First-principles data

Crystal, Space group, Case, Method, Remark, Result
GeSiC(010), Cm, t_film = 9.9 Å, optB88-vdW, doubtful: it includes the strain energy of another functional's geometry, surface energy per unit area 1.19 J m-2
MnFe2Pt, I4/mmm, "(100) surface, 5.4 Å film", HSE06, not the ground state; doubtful: it includes the strain energy of another functional's geometry, surface energy per unit area 1.64 J m-2
MoSi2-type Ti2Pd, I4/mmm, "Mg substituting for Pd, 1 in 9", r2SCAN, -, unit-cell parameter a 3.080 Å; c-axis length 10.21 Å; average bond length at the dopant site (8 nearest neighbors) 2.792 Å; volume change per atom 1.303 %
Pb3O4, Pbam, "As at the Pb position (site 1 of 2), 1-in-12 replacement", TPSS, doubtful: it includes the strain energy of another functional's geometry, substitution energy -0.47 eV
PbS2(110), Pa-3, t_film = 9.7 Å, r²SCAN+SOC, -, calculated band gap 1.16 eV
RhCuSe4, P2/m, "(100) surface, 4.8 Å film", PBEsol, -, surface energy per unit area 0.47 J m-2
La8PtPd5, I-4, "neutral La monovacancy (next to 3 Pd), supercell of 28 atoms", r2SCAN, -, density of states N(E) averaged over approximately EF ± 0.4 eV 0.867 states/eV per atom
Mn2VGeN, I4/mcm, -, LAK, doubtful, net spin moment 1.09 μB per atom
BaZnCO3F2, P63/m, "Se at the F position, 1-in-12 replacement", HSE06, -, calculated largest energy gap near the Fermi level 3.757 eV; calculated E_gap (HOMO-LUMO) 1.084 eV; total magnetic moment per cell 1 μB; highest spin moment of any atom 0.525 μB
MgTe2(010), Pnnm, t_film = 7.0 Å, PBEsol, -, IP 4.86 eV
Li5CuO4, C2/m, -, TASK, -, median optical excitation energy 4.403 eV
Mn4PSb2As, Pm, -, PBEsol, -, "density of states N(E) averaged over approximately EF ± 0.4 eV 0.648 states/eV per atom; spin polarization around the Fermi energy -34.77 %; highest spin moment of any atom 2.059 μB; E_mix (ref. Mn4PAs3 and Mn4PSb3, both Pm) 48.67 meV atom⁻¹"